BePdS2 (space group P-4m2) (temperature: 300) was studied in DFT (r2SCAN), where its largest eigenvalue of κ<sub>lat</sub> (r2SCAN, phonon BTE, T = 300 K) equals 46.43 W m-1 K-1, its lattice thermal conductivity along the least conductive direction at room temperature (BTE, r2SCAN) equals 15.43 W m-1 K-1, its anisotropy factor κ<sub>lat</sub>(max)/κ<sub>lat</sub>(min) at room temperature from the BTE with the r2SCAN meta-GGA equals 3.01, its κ<sub>L</sub> (avg., isotopically pure, 300 K, r2SCAN-BTE) equals 39.27 W m-1 K-1, its mean relative spectral width of the phonon modes at room temperature from Boltzmann transport theory at the r²SCAN level equals 0.4 % and its r2SCAN BTE coherent share of κ<sub>lat</sub> at room temperature equals 0.0 %.